r²SCAN gives substitutional Pt on the Ge site at the 30° Shockley partial dislocation in germanium (space group Fd3̄m, No. 227) (Burgers vector 1/6⟨112⟩, line along ⟨110⟩, glide plane (111), core structure: glide set, with its core atoms paired along the line, one defect per 16.1 Å of line) a d_min(Pt–X) in bulk, X = any neighboring atom, charge state 0 of 2.40 Å, a Lowdin charge of Pt, bulk defect in charge state 0 of 0.40 e and a relaxation volume in the bulk, charge state 0 of -1.4 Å^3.

GGA-PBEsol gives Pt_Nb at the 1/2⟨111⟩ edge dislocation in niobium (space group Im3̄m, No. 229) (b = 1/2⟨111⟩, ξ ∥ ⟨112⟩, (110) glide plane, defect repeated periodically every 8.0 Å along the line) a nearest-neighbor distance of Pt in the bulk of 2.83 Å and a Löwdin charge of Pt in the bulk of 0.39 e.